{"compound": "Cs2PdSe2", "space_group": "Immm", "method": "DFT-r2SCAN", "calculated band gap [eV]": 1.08}
{"compound": "tetragonal Au-Sc compound Au₄Sc", "space_group": "I4/m", "method": "WC", "calculated band gap [eV]": 0.00}
{"compound": "cubic CsRbV₂N₄ (cesium rubidium vanadium nitride)", "space_group": "F4̄3m", "system": "+2% uniaxial strain along [110], other dimensions held", "method": "DD-RSH-CAM", "calculated band gap [eV]": 1.31}
{"compound": "tetragonal Hf-Pt-Ag compound HfPtAg", "space_group": "I4mm", "method": "PBEsol+SOC", "calculated band gap [eV]": 0.00}